Calculated properties

- La₂YScSe₆ (P2₁/c, no. 14), calculated at 300 K: r2SCAN+rVV10 phonon thermal conductivity 1.4 W/m-K, lattice thermal conductivity κ_pure of isotopically pure material 1.4 W/m-K, lattice thermal conductivity at a grain size of 100 nm 1.1 W/m-K, phonon thermal diffusivity 0.94 mm²/s, constant-volume volumetric heat capacity ρc_v 1.48 MJ/(m³ K), heat-capacity-weighted anharmonic linewidth (% of frequency) 2.0
- ZnMn2O6 (P-31m): r2SCAN+U (remark: may be too low, without LO-TO splitting) ω_max 657 cm^-1
- Rb₅CuO₂Te (P4/mmm, no. 123), calculated at 300 K: r2SCAN+rVV10 phonon thermal conductivity in the a direction inside one 100 nm grain 0.87 W/m-K, intragrain lattice thermal conductivity along b for a grain size of 100 nm 0.87 W/m-K, c-axis κ_ph within one 100 nm crystallite 0.70 W/m-K
- Sr6YRh(BO3)6 (R-3): r²SCAN ε_s 10.2
- LaIrGe₃ (I4mm, no. 107): PBEsol + SOC Drude plasma energy 3.6 eV, square root of the mean-square Fermi velocity 0.57 ×10⁶ m/s, total density of states at E_F (spin up + spin down) 0.30 per eV per atom, electron–phonon coupling constant λ 0.31, transport EPC parameter 0.30, λ_tr-weighted median phonon energy 14 meV
- ordered TiGe₀.₅Si₁.₅ (C222₁, no. 20), calculated at 600 K: r²SCAN (remark: metallic, and in good metals electrons carry most of the heat; by r2SCAN, their part is 58 W/(m K) at 300 K; the lattice part leaves out scattering by electrons, so may be too high) phonon thermal conductivity 5.4 W/m-K, lattice thermal conductivity κ_pure of isotopically pure material 5.5 W/m-K, lattice thermal conductivity at a grain size of 100 nm 3.7 W/m-K, phonon thermal diffusivity 2.0 mm²/s, constant-volume volumetric heat capacity ρc_v 2.78 MJ/(m³ K), heat-capacity-weighted anharmonic linewidth (% of frequency) 1.4
- β-WB (Cmcm): r²SCAN Drude plasma frequency in the a direction 6.6 eV, ω_p (E ∥ b) 7.4 eV, ħω_p,c 8.2 eV
- Cu₃POSe₃ (Cm, no. 8), p-type carriers: HSE06 + SOC thermopower S with 1e+18 carriers/cm³ at 300 K 437 μV/K, thermopower S with 1e+19 carriers/cm³ at 300 K 244 μV/K, thermopower S with 1e+20 carriers/cm³ at 300 K 90 μV/K, thermopower S with 1e+21 carriers/cm³ at 300 K 31 μV/K
- Rb₃PbCl₅ (Pnma, no. 62): r2SCAN+rVV10 and r2SCAN Fröhlich coupling constant α for electrons 9.28, effective LO phonon energy ħω_LO 21 meV
- marcasite-type iron diphosphide (Pnnm, no. 58): r²SCAN high-frequency dielectric constant 18.4, ionic contribution to the dielectric constant 12.1, RI 4.28, birefringence δ 0.366, sub-gap reflectivity R 0.386, electronic polarizability 7.68 Å³ per formula unit
- BiGeSbO₆ (P312, no. 149), calculated at 600 K: r²SCAN median free path ℓ of the phonons that carry heat 7.0 nm, median v_g of heat-carrying phonons 2.5 km s⁻¹, median lifetime of heat-carrying phonons 3.6 ps
- wurtzite-stannite Cu₂MgSiS₄: r²SCAN average static dielectric constant 8.0, average polar optical phonon (POP) energy 47 meV, average phonon energy 30 meV
- Ag2SnSiS4 (Pmn21), electrons: r2SCAN + SOC thermopower S with 1e+18 carriers/cm³ at 600 K -637 μV/K, thermopower S with 1e+19 carriers/cm³ at 600 K -439 μV/K, thermopower S with 1e+20 carriers/cm³ at 600 K -246 μV/K, thermopower S with 1e+21 carriers/cm³ at 600 K -91 μV/K
- CoTi(PO₄)₂ (P1̄, no. 2): r2SCAN+U Co RMS displacement per axis at 298 K 0.090 Å, Ti RMS displacement per axis at 298 K 0.072 Å, P RMS displacement per axis at 298 K 0.073 Å, O RMS displacement per axis at 298 K 0.091 Å
- BiB₂O₄(OH) (P3₁, no. 144): r²SCAN root mean square atomic displacement (O, ∥ c, 298 K) 0.096 Å, rms displacement of O perpendicular to c at 298 K 0.091 Å
- InCrCl6 (C2), at 300 K: r2SCAN+U+rVV10 percentage ratio of third-order to harmonic forces under classical thermal sampling 18, % of heat-carrying phonon scattering from 4ph processes 11, percent of lattice heat conduction due to interband phonon tunneling 3
- LaPtSbO₆ (P312, no. 149): r²SCAN centre of the most intense infrared absorption band 497 cm^-1, intensity of the strongest IR band 2187 km/mol, IR intensity summed over all modes 6159 km/mol, highest polar LO phonon frequency 685 cm^-1
- Cs₅Nb₂S₄Cl₉ (Immm, no. 71), calculated at 300 K: r2SCAN+rVV10 frequency below which phonons contribute 50% of κ_L in 100 nm grains 26 cm^-1, frequency below which phonons contribute 90% of κ_L in 100 nm grains 67 cm^-1
- PtGeSe3 (C2/m), holes: HSE06 + SOC maximum power factor divided by relaxation time at 300 K 4.2 ×10¹⁰ W/(m K² s), maximum power factor divided by relaxation time at 600 K 9.6 ×10¹⁰ W/(m K² s), maximum power factor divided by relaxation time at 900 K 14 ×10¹⁰ W/(m K² s)
- SrCo2O4 (P21/m), at 300 K: r2SCAN+U κ_lat (a axis) 33 W/m-K, κ_L along b 24 W/m-K, c-axis phonon thermal conductivity k_ph 12 W/m-K
- Li₁₅Pd₄ (I4̄3d, no. 220): r²SCAN electron–phonon coupling constant λ 0.28, partial λ of the lowest three phonon branches relative to λ_tot 10 %, superconducting transition temperature 0.00 K, anisotropic superconducting transition temperature 0.00 K, phonon-enhanced Sommerfeld coefficient 17 mJ/(K² mol of formula units), total density of states at E_F (spin up + spin down) 0.30 per eV per atom
- LaYbS₃ (Pnma, no. 62), calculated at 600 K: r²SCAN phonon thermal conductivity in the a direction inside one 100 nm grain 0.87 W/m-K, intragrain lattice thermal conductivity along b for a grain size of 100 nm 0.69 W/m-K, c-axis κ_ph within one 100 nm crystallite 0.65 W/m-K
- MgFeGaO₄ (Imma, no. 74), calculated at 300 K: r2SCAN+U frequency below which phonons contribute 50% of κ_L in 100 nm grains 101 cm^-1, frequency below which phonons contribute 90% of κ_L in 100 nm grains 267 cm^-1
- Al4CO4 (Cmc21), electrons: HSE06 + SOC thermopower S with 1e+18 carriers/cm³ at 300 K -374 μV/K, thermopower S with 1e+19 carriers/cm³ at 300 K -186 μV/K, thermopower S with 1e+20 carriers/cm³ at 300 K -55 μV/K